Calculated properties

compound, method, remark, result
elementary step NH2* + * → NH* + H* on Ru(10-15), harmonic transition-state theory on optB88-vdW//rev-vdW-DF2, the same calculation in rev-vdW-DF2 missed its lab check on barriers, "log10 of the forward rate constant in s⁻¹ (200 °C) 2.1; log10 of the forward rate constant in s⁻¹ (300 °C) 4.0; log10 of the forward rate constant in s⁻¹ (400 °C) 5.4; log10 of the backward rate constant in s⁻¹ (300 °C, per site at unit coverages) 3.2"
the reaction CH* + O* → OH* + C* on Mo(110), harmonic transition-state theory on RPBE//rev-vdW-DF2, -, "log10 of the forward rate constant in s⁻¹ (200 °C, per site at unit coverages) -8.2; log10 of the forward rate constant in s⁻¹ (300 °C, per site at unit coverages) -4.5; log10 of the forward rate constant in s⁻¹ (400 °C, per site at unit coverages) -1.9; log10 of the backward rate constant in s⁻¹ (300 °C, per site at unit coverages) 6.8"